DFT results

* reaction of SiH₂(NH₂)-NHSiH₃ (H-rich nitride or polysilazane model cluster) with HF₂⁻ in water to break the Si–N bond, 3 further explicit waters, etchant at 1 mol/L, associative path: ωB97M-V/SMD//B3LYP-D4 (remark: this method missed its lab check; the change with temperature is unreliable; probably overstates the barrier, as another protonated group would leave first; ωB97M-V's Si-N barriers are far below those from measured etch rates) activation free energy at 80 °C (largest rise from the reactants or any earlier minimum) 46.2 kJ/mol, log10(k_Eyring/s⁻¹) per bond at 80 °C with 1 mol/L etchant 6.0
* aqueous-phase oxidation of Ge(OH)₃-SiH₃ (a model cluster for SiGe) with H₂O₂ at the Ge-Si bond, 3 further explicit waters, etchant at 1 mol/L, multistep oxidation: ωB97M-V/SMD//B3LYP-D4 (remark: this method missed its lab check; the change with temperature is unreliable; ωB97M-V's barriers for Ge and SiGe are far above those from measured etch rates) activation free energy at 80 °C (largest rise from the reactants or any earlier minimum) 96.5 kJ/mol, log10(k_Eyring/s⁻¹) per bond at 80 °C with 1 mol/L etchant -1.4
* aqueous cleavage of the Si-O bond of Si(CH2Cl)(OH)2-OSiH3 (a cluster model of a low-k film or a silane's monolayer) by OH⁻, 3 further explicit waters, etchant at 1 mol/L, associative path: ωB97M-V/SMD//B3LYP-D4 (remark: this method missed its lab check; the change with temperature is unreliable) activation free energy at 80 °C (largest rise from the reactants or any earlier minimum) 54.7 kJ/mol, log10(k_Eyring/s⁻¹) per bond at 80 °C with 1 mol/L etchant 4.8
* aqueous reaction in which a water molecule, assisted by HF, cleaves the Si-Cl bond of Si(OH)₃-Cl, 3 further explicit waters, etchant at 1 mol/L, direct path with no adduct: ωB97M-V/SMD//B3LYP-D4 (remark: this method missed its lab check; the change with temperature is unreliable) activation free energy at 80 °C (largest rise from the reactants or any earlier minimum) 62.2 kJ/mol, log10(k_Eyring/s⁻¹) per bond at 80 °C with 1 mol/L etchant 3.7